CH3CHCH2 on the (111) surface of platinum by rev-vdW-DF2 -> shortest interfacial C–Pt bond, adsorbate C to surface Pt 2.11 Å, r_max(C–H), adsorbate-internal bonds 1.11 Å, longest C–C bond in the adsorbed species 1.51 Å